{"compound": "RaSnF6(11-20)", "space_group": "R-3", "system": "3.8 Å thick film", "method": "HSE", "calculated lowest direct band-gap energy E_dir [eV]": 7.811}
{"compound": "GeSeTe", "space_group": "P21/m", "system": "atomically thin sheet, 1-layer slab", "method": "HSE", "calculated lowest direct band-gap energy E_dir [eV]": 0.439}